[rev-vdW-DF2] CaSb2Te4 (space group R-3m): net magnetic moment μ = 0.00 Bohr magnetons per atom
[r²SCAN] Li2CdSnS4 (space group I-42m): net magnetic moment μ = 0.00 Bohr magnetons per atom